orthorhombic La$_{2}$MnAs$_{2}$S in Pmmn, no. 59 by DFT (r2SCAN) => mass density 5.48 g/cm³, atomization energy per atom 4.91 eV/atom, DOS at E$_{F}$ 0.02 per eV per atom
monoclinic LuSbO$_{2}$S in P2/c, no. 13 by DFT (PBE) => mass density 6.14 g/cm³, formation energy ΔE$_{cp}$ relative to the most competing phases 14 meV per atom, atomization energy per atom 5.29 eV/atom
trigonal Cs$_{2}$TaVBr$_{6}$ in P$\bar{3}$m1, no. 164 by r²SCAN+U => mass density 5.03 g/cm³, formation energy ΔE$_{cp}$ relative to the most competing phases 163 meV per atom
cubic Ni$_{5}$VO$_{8}$ in F$\bar{4}$3m, no. 216 by r²SCAN+U => mass density 5.57 g/cm³
double perovskite BiKCs2F6 by DFT (r2SCAN) => mass density 4.73 g/cm³, atomization energy per atom 3.83 eV/atom
rhombohedral CaMoF$_{6}$ in R$\bar{3}$, no. 148 by r²SCAN+U => mass density 3.18 g/cm³, formation energy ΔE$_{cp}$ relative to the most competing phases -32 meV per atom
orthorhombic Cs$_{2}$VO$_{2}$(AsO$_{4}$) in Pmc2$_{1}$, no. 26 by DFT (LDA) => mass density 4.58 g/cm³
MnTi2Br6 in C2/m by r²SCAN+U => mass density 4.04 g/cm³, formation energy ΔE$_{cp}$ relative to the most competing phases -1 meV per atom
monoclinic Rb$_{2}$VO$_{3}$ in C2/m, no. 12 by r²SCAN+U => mass density 3.82 g/cm³, formation energy ΔE$_{cp}$ relative to the most competing phases 35 meV per atom
hexagonal MoF$_{3}$ in P$\bar{6}$2c, no. 190 by DFT (r2SCAN) => mass density 4.54 g/cm³, formation energy ΔE$_{cp}$ relative to the most competing phases 85 meV per atom, atomization energy per atom 4.58 eV/atom; vs observed: MoF3 (R-3c): density 4.64 g/cm³
SrAu2Be2 in I4/mmm by DFT (r2SCAN) => mass density 8.69 g/cm³, atomization energy per atom 3.53 eV/atom, DOS at E$_{F}$ 0.43 per eV per atom
hexagonal Dy$_{2}$O$_{3}$ by DFT (r2SCAN) => mass density 9.19 g/cm³, formation energy ΔE$_{cp}$ relative to the most competing phases 46 meV per atom; vs observed: Dy2O3 (Ia-3): density 8.16 g/cm³
tetragonal Hf$_{2}$Pd in I4/mmm, no. 139 by DFT (r2SCAN) => mass density 13.31 g/cm³, formation energy ΔE$_{cp}$ relative to the most competing phases -46 meV per atom, atomization energy per atom 6.12 eV/atom, DOS at E$_{F}$ 0.58 per eV per atom
hexagonal CaTeO$_{3}$ in P6$_{3}$mc, no. 186 by DFT (PBE) => mass density 3.63 g/cm³, formation energy ΔE$_{cp}$ relative to the most competing phases 43 meV per atom, atomization energy per atom 4.65 eV/atom
rhombohedral MgPSe$_{3}$ in R$\bar{3}$, no. 148 by DFT (PBE) => mass density 3.47 g/cm³, formation energy ΔE$_{cp}$ relative to the most competing phases -77 meV per atom, atomization energy per atom 3.19 eV/atom
orthorhombic Hf$_{2}$Zr in Pmmm, no. 47 by DFT (r2SCAN) => mass density 11.10 g/cm³, formation energy ΔE$_{cp}$ relative to the most competing phases 18 meV per atom, atomization energy per atom 6.14 eV/atom, DOS at E$_{F}$ 0.65 per eV per atom